Q: What does r2SCAN meta-GGA give for Hf2ZrIn (I4/mmm, No. 139)?
A: The perceptual lightness L* is 80, the CIELAB a* (+ red, − green) is -5, the CIE b* is 4 and the chroma C* is 6.

Q: What does r2SCAN meta-GGA give for AgMo6Se8 (R-3)?
A: The perceptual lightness L* is 71, the CIELAB a* (+ red, − green) is 0.00, the CIE b* is 3 and the chroma C* is 3.

Q: What does r2SCAN meta-GGA give for CuMnS2 (I-42d)?
A: The perceptual lightness L* is 46, the CIELAB a* (+ red, − green) is -10, the CIE b* is -18 and the chroma C* is 21.

Q: What does r2SCAN meta-GGA give for TaCrB2 (Amm2)?
A: The perceptual lightness L* is 75, the CIELAB a* (+ red, − green) is 0.00, the CIE b* is 4 and the chroma C* is 4.

Q: What does r2SCAN meta-GGA give for beta1-NiZn (P4/mmm, No. 123)?
A: The perceptual lightness L* is 80, the CIELAB a* (+ red, − green) is -3, the CIE b* is 14 and the chroma C* is 14.

Q: What does r2SCAN meta-GGA give for Ca3Pd8In (R3m, No. 160)?
A: The perceptual lightness L* is 80, the CIELAB a* (+ red, − green) is 2, the CIE b* is 2 and the chroma C* is 3.

Q: What does r2SCAN meta-GGA give for La4MgGa2 (R-3m)?
A: The perceptual lightness L* is 79, the CIELAB a* (+ red, − green) is 0.00, the CIE b* is -5 and the chroma C* is 5.

Task: estimate the r2SCAN meta-GGA result for ScZr5 (Cmmm).
Answer: perceptual lightness L* 79, CIELAB a* (+ red, − green) 3, CIE b* 3 and chroma C* 4

Task: estimate the r2SCAN meta-GGA result for ZrPd6Pt5 (Immm, No. 71).
Answer: perceptual lightness L* 85, CIELAB a* (+ red, − green) 0.00, CIE b* 5 and chroma C* 5

Q: What does r2SCAN meta-GGA give for LaZn10Al2 (Fmmm, No. 69)?
A: The perceptual lightness L* is 89, the CIELAB a* (+ red, − green) is -1, the CIE b* is 1 and the chroma C* is 2.

Task: estimate the r2SCAN meta-GGA result for Ba3Ca12Mg (P4/mmm, No. 123).
Answer: perceptual lightness L* 85, CIELAB a* (+ red, − green) 1, CIE b* 10 and chroma C* 10

Task: estimate the r2SCAN meta-GGA result for Ca3Cu3Si (C2/m, No. 12).
Answer: perceptual lightness L* 80, CIELAB a* (+ red, − green) 1, CIE b* 8 and chroma C* 8

Q: What does r2SCAN meta-GGA give for Mo2CoRh (Pmmm, No. 47)?
A: The perceptual lightness L* is 85, the CIELAB a* (+ red, − green) is 1, the CIE b* is 0.00 and the chroma C* is 1.

Task: estimate the r2SCAN meta-GGA result for TcOs (P-6m2, No. 187).
Answer: perceptual lightness L* 81, CIELAB a* (+ red, − green) 0.00, CIE b* -7 and chroma C* 7

Task: estimate the r2SCAN meta-GGA result for Sr2Pd4ZnIn3 (P-4m2, No. 115).
Answer: perceptual lightness L* 86, CIELAB a* (+ red, − green) -4, CIE b* 18 and chroma C* 18

Task: estimate the r2SCAN meta-GGA result for YGa5Al (P4/mmm, No. 123).
Answer: perceptual lightness L* 90, CIELAB a* (+ red, − green) 0.00, CIE b* 6 and chroma C* 6